First-principles data

BeHg4Se5 (I-4); r2SCAN; formation energy: -0.37 eV/atom
(10-10)-oriented CaCu6Y2 surface (P6/mmm, no. 191), 18.8 Å thick; r²SCAN+SOC (remark: doubtful: it includes the strain energy of another functional's geometry); surface energy σ: 1.39 J m⁻²